DFT results

crystal & space group & case & theory & remark & substitution energy [eV] \\
\hline
Ga$_{2}$Al$_{2}$BAs$_{5}$ & R3m, no. 160 & Sn atom occupying an Al lattice site (site 2 of 2), substitution level 1/8 & PBEsol+D3(BJ) & doubtful: it includes the strain energy of another functional's geometry & 1.46 \\
Ca2Pd6Sb3 & P31m & Bi substituting for Sb, 1 in 9 & DFT-PBEsol & - & 0.78 \\
B2 CoGa & Pm-3m & Sn substituting for Co, 1 in 16 & DFT-r2SCAN & - & 2.66 \\
Ba3Ca & C2/m & La substituting for Ca, 1 in 8 & DFT-r2SCAN & - & 0.71 \\
Au5Sn & R32 & Re substituting for Au (next to 10 Au and 2 Sn), 1 in 20 & DFT-HSE06 & doubtful & 2.91 \\
La$_{3}$CrAlS$_{7}$ & P6$_{3}$, no. 173 & As atom occupying a S lattice site (site 1 of 3), substitution level 1/14 & DFT-HSE06 & doubtful: it includes the strain energy of another functional's geometry & 2.73 \\
ScTiSnN & P-3m1 & C substituting for N (next to 6 Ti), 1 in 8 & DFT-PBEsol & - & 1.54 \\
LaFeCN & P4/nmm, no. 129 & Co atom occupying a Fe lattice site, substitution level 1/8 & DFT-HSE06 & doubtful: the cells may be in different spin or electronic states, so their differences needn't come from the stated change & -1.45 \\
Ca$_{5}$Pb$_{3}$ & P6$_{3}$/mcm, no. 193 & Ga atom occupying a Pb lattice site, substitution level 1/12 & DFT-r2SCAN & - & 0.76 \\
Co$_{2}$Al$_{5}$ & P6$_{3}$/mmc, no. 194 & Cu atom occupying a Co lattice site (6-fold site), substitution level 1/8 & DFT-r2SCAN & - & 1.22 \\
Bi$_{3}$SbTe$_{6}$ & P2$_{1}$/m, no. 11 & Si atom occupying a Bi lattice site (site 2 of 3), substitution level 1/12 & DFT-r2SCAN & - & 1.44 \\
TiSi$_{3}$TaC$_{5}$ & P3m1, no. 156 & W atom occupying a Ta lattice site, substitution level 1/4 & PET-OMAD-S (machine-learned potential) & - & 0.96 \\